Simulation summary

At the r2SCAN+rVV10 level, HfO₂:Sr (Pca2₁, 3.12% cation-site substitution, 1.56% of O sites vacant for charge balance) (lattice-matched to the polar phase's (001) plane under -1% biaxial strain, own minimum-energy orientation, cation disorder from a single Hf₃₁SrO₆₃ SQS) shows a volume per cation of 32.90 Å^3 and a mean in-plane stress (tensile positive) of -4.8 GPa.
At the r2SCAN+rVV10 level, wurtzite-type GaN (film orientation (0001), biaxial strain -3%, switching path: uniform, via layered hexagonal) shows a V/N_cation at the transition state of 24.13 Å^3, an axial ratio c/a of the saddle-point configuration of 1.904 and a calculated band-gap energy (at the transition state) of 2.01 eV.
According to r2SCAN+rVV10, HfO₂:Sc (Pca2₁, 6.25% cation-site substitution, 1.56% of O sites vacant for charge balance) ((001) growth plane, +3% biaxial strain, disorder represented by a single quasi-random Hf₃₀Sc₂O₆₃ supercell) has a volume per cation of 34.60 Å^3, a mean displacement of the anions along the polar axis from the cubic fluorite positions of 0.236 angstrom and a mean in-plane stress (tensile positive) of 11.7 GPa.
At the r2SCAN+rVV10 level, polar orthorhombic (Pca21) ZrO2 with Al on 6.25% of the cation sites, compensating vacancies on 1.56% of the O sites and uncompensated vacancies on 3.12% of the O sites (stress-free, one quasi-random Zr30Al2O61 cell, uniform polarization reversal through the tetragonal structure) shows a V/N_cation at the transition state of 33.51 Å^3 and a calculated band-gap energy (at the transition state) of 0.95 eV.
At the r2SCAN+rVV10 level, polar orthorhombic (Pca21) Hf₀.₅Zr₀.₅O₂ with Ti on 6.25% of the cation sites ((111) growth plane, +2% biaxial strain, disorder represented by a single quasi-random Hf₁₅Zr₁₅Ti₂O₆₄ supercell) shows a volume per cation of 34.03 Å^3, a mean displacement of the anions along the polar axis from the cubic fluorite positions of 0.245 angstrom and a mean in-plane stress (tensile positive) of 5.6 GPa.
At the r2SCAN+rVV10 level, HfO₂:Gd (Pca2₁, 6.25% cation-site substitution, 1.56% of O sites vacant for charge balance) ((001) growth plane, +2% biaxial strain, disorder represented by a single quasi-random Hf₃₀Gd₂O₆₃ supercell) shows a volume per cation of 34.52 Å^3, a mean displacement of the anions along the polar axis from the cubic fluorite positions of 0.253 angstrom and a mean in-plane stress (tensile positive) of 8.2 GPa.
According to r2SCAN+rVV10, polar orthorhombic (Pca21) ZrO₂ with Ce on 25% of the cation sites (zero stress, single Zr₂₄Ce₈O₆₄ SQS, homogeneous polarization switching via the tetragonal phase) (remark: the polar phase is strongly distorted) has a V/N_cation at the transition state of 35.71 Å^3 and a calculated band-gap energy (at the transition state) of 2.33 eV.
According to r2SCAN+rVV10, wurtzite-type AlN ((0001)-oriented film, -2% biaxial strain) has a volume per cation of 20.13 Å^3, a lattice constant ratio (c/a) of 1.652, a mean wurtzite u value of 0.3763 and a mean in-plane stress (tensile positive) of -10.7 GPa.